Simulation summary

* YPdZn (No. 63): DFT-r2SCAN real part of the relative permittivity at 633 nm -9.1, imaginary relative permittivity (2nk) at 633 nm 12
* SrGaCmO4 (I4mm): DFT-r2SCAN m_e* in the ab plane 0.98 m₀, electron mass parallel to the c-axis 1.4 m₀
* KVO₂Cl (No. 11): r2SCAN+U shifted to the HSE06 gap refractive index along the b axis at 589 nm 1.70, refractive index at 589 nm normal to the bc plane 1.71, refractive index for 589 nm light polarised parallel to the c-axis 1.82
* Cu₂UO₂(PO₄)₂ (No. 12): r2SCAN+U net magnetic moment μ 0.0 μB/atom
* palladium(II) selenate (No. 15): r2SCAN shifted to the HSE06 gap long-wavelength index of refraction 1.93, high-frequency dielectric constant 3.73, refractive index at 589 nm 2.00, double refraction at long wavelengths 0.187, birefringence (λ = 589 nm) 0.207, Abbe no. 17
* Y3P2 (Pnma): DFT-r2SCAN net magnetic moment μ 0.0 μB/atom
* C₁₃H₁₅N₃O₂S (No. 2): r2SCAN+rVV10 electron effective mass for density of states calculations 12 m₀, effective density of states for electrons at T = 300 K 1.1e+21 cm^-3, spacing of the two lowest CBs 0.00 eV, hole mass 11 m₀, hole DOS effective mass 8.4 m₀, N_v at 300 K 6.1e+20 cm^-3
* Ba₃Pd₃Zn₂ (No. 63): DFT-r2SCAN density of states at the Fermi energy 0.42 per eV per atom